Calculated properties

With r²SCAN, we obtain for orthorhombic Nb2SnF11 (Ibam, #72) a states at the Fermi level per eV per atom of its element (Sn 5s) of 0.005, a states at the Fermi level per eV per atom of its element (Sn 5p) of 0.017, a states at the Fermi level per eV per atom of its element (Nb 4d) of 0.53 and a states at the Fermi level per eV per atom of its element (F 2p) of 0.028.

Calculations on hexagonal Rh3Ni2Ca (P6/mmm, #191) with r²SCAN yield an interband ε2 (3 eV) of 10 and an interband ε2 (5 eV) of 6.4.

Calculations on rhombohedral RhSrBa3O6 (R-3c, #167) with r²SCAN yield a bulk modulus of 96 GPa.

With HSE06, we obtain for monoclinic URb2Sb2Se6 (C2/m, #12) a theoretical band gap of 1.9 eV.

With r2SCAN+U+rVV10, we obtain for trigonal Fe2NaRbI8 (P-3, #147) a distance to the next valence band of its spin of 0.00 eV.

Calculations on tetragonal Ir2NiCo (I-4m2, #119) with r²SCAN yield a states at Fermi level with spin-orbit coupling of 0.81 per eV per atom and a cohesive energy with spin-orbit coupling of 5.48 eV/atom.

With r²SCAN, we obtain for La5FePb3 (P63/mcm) a nearest neighbours (La–Fe) of 3.00 Å and a nearest neighbours (La–Pb) of 3.33 Å.

With r²SCAN, we obtain for orthorhombic In5AuY6 (Cmmm, #65) a nearest neighbours (Y–Au) of 3.16 Å and a nearest neighbours (Y–In) of 3.19 Å.

With r²SCAN, we obtain for orthorhombic Ru4CrV3 (Pmmm, #47) a plasma frequency of 4.44 eV, a rms Fermi velocity of 3.45 ×10⁵ m/s, a resistivity times mean free path of 9.74 ×10⁻¹⁶ Ω m², a lowest plasma frequency of 4.16 eV, a highest plasma frequency of 4.69 eV and a resistivity times mean free path along best axis of 8.62 ×10⁻¹⁶ Ω m².

Calculations on monoclinic Ag2CeCaBr8 (P2/m, #10) with r2SCAN + SOC yield a valence spin splitting of 0.00 meV, a valence spin splitting coefficient α of 0.00 eV Å, a conduction spin splitting of 0.00 meV and a conduction spin splitting coefficient α of 0.00 eV Å.

Calculations on Ni9SnSi2 (P4/mmm) with r²SCAN yield an electrons per atom (filled shells, Ni 3d) of 8.9, a band centre from the Fermi level (filled shells, Ni 3d) of -2.09 eV, an electrons per atom (filled shells, Sn 5s) of 1.5, a band centre from the Fermi level (filled shells, Sn 5s) of -8.68 eV, an electrons per atom (filled shells, Sn 5p) of 2.9 and a band centre from the Fermi level (filled shells, Sn 5p) of -4.80 eV.

Calculations on orthorhombic Pa2PbNa2O7 (Imm2, #44) with HSE06 yield a theoretical least direct gap of 5.02 eV, a theoretical band gap with spin-orbit coupling of 4.02 eV and a theoretical least direct gap with spin-orbit coupling of 4.36 eV.

With r²SCAN, we obtain for chopinite Mg3(PO4)2 (P21/c) a mean Bader charge (Mg) of 1.78 e, a mean Bader charge (P) of 3.86 e and a mean Bader charge (O) of -1.63 e.

Calculations on monoclinic MnAgTe4 (C2/m, #12) with r2SCAN+rVV10 yield a plasma frequency of 3.64 eV, a rms Fermi velocity of 6.07 ×10⁵ m/s, a resistivity times mean free path of 24.6 ×10⁻¹⁶ Ω m², a lowest plasma frequency of 2.63 eV, a highest plasma frequency of 4.38 eV and a resistivity times mean free path along best axis of 17.4 ×10⁻¹⁶ Ω m².

With r2SCAN+U, we obtain for triclinic V2HfMnO6 (P1, #1) a magnetisation of 0.11 T.

Calculations on tetragonal Pt2Li3P (I41/amd, #141) with r²SCAN yield an interband ε2 (3 eV) of 13 and an interband ε2 (5 eV) of 7.2.